Zr₂Ni₂Ag in P4/mbm, Co_Ni center, 1 in 12 by DFT-PBEsol -> substitution energy E_sub 0.27 eV
BiNbO₄(110) in Cmc2₁, 7.6 Å film by DFT-r2SCAN -> specific surface energy 0.51 J/m^2
CaPtGe(001) in P2₁/c, 7.0 Å film by r2SCAN+SOC (remark: doubtful: it includes the strain energy of another functional's geometry) -> specific surface energy 1.37 J/m^2
marcasite-type NiSe2 in Pnnm by vdW-DF-cx -> density of electronic states g(E) within roughly 0.2 eV on either side of the Fermi level 0.605 states/eV per atom
Sn₄AsSeS₂ in P2/m, I_S center (site 1 of 2), 1 in 8 by r2SCAN+SOC -> substitution energy E_sub 0.61 eV
Y₂MnIr₄Si₃ in P4̄m2, V_Y⁰ center, 30-atom cell by PBEsol+DMFT (remark: not the ground state) -> maximum long-time d-shell magnetic moment in the paramagnetic phase 3.421 μB, maximum equal-time d-shell moment 3.621 μB
MgLaSb₂ in P4/nmm by r2SCAN+SOC -> density of electronic states g(E) within roughly 0.4 eV on either side of the Fermi level 0.429 states/eV per atom
LaYBi in P4/nmm, (100) surface, 4.6 Å film by HISS -> computed Eg 0.00 eV
Rh₄P₄SeS₃ in R3 by DFT-PBEsol -> computed Eg 1.34 eV
Sn₄GeTe₅(112̄0) in R3̄m, 6.6 Å film by mBEEF (remark: doubtful: it includes the strain energy of another functional's geometry) -> specific surface energy 0.36 J/m^2
ScNiP(100) in Pnma, 6.3 Å film by DFT-r2SCAN -> specific surface energy 2.14 J/m^2
Zr₅CN₄(010) in Immm, 6.9 Å film by DFT-r2SCAN -> average distance from each atom to its closest neighbor 2.238 Å, film thickness measured between the outermost atomic centers 4.727 Å, min. internuclear distance 2.162 Å
FrCdCl3 in Pm-3m, In substituting for Cd, 1 in 8 by SCAN+rVV10 (remark: doubtful: it includes the strain energy of another functional's geometry) -> substitution energy E_sub 0.64 eV
Ta₂Cr₃Fe in R3̄m by DFT (LDA) (remark: doubtful: it includes the strain energy of another functional's geometry) -> formation energy -0.14 eV per atom
SrPdZnSn₂, slab model of the (100) surface, about 9 Å thick (on the ordered crystal's own axes) by MS-B86bl -> E_vac − EF 3.77 eV
Ge₂Te₂S(100) in Cmc2₁, 7.7 Å film by DFT-PBEsol -> average distance from each atom to its closest neighbor 2.497 Å, film thickness measured between the outermost atomic centers 6.379 Å, min. internuclear distance 2.271 Å